Calculated properties

We ran PET-MAD-S 1.6 (machine-learned potential) on La₆SbAs₂Br₆ in P3̄1m (remark: doubtful: it includes the strain energy of another functional's geometry) and found that its energy of mixing from La2SbBr2 and La2AsBr2 in the P-3m1 structure is 4.753 meV/atom.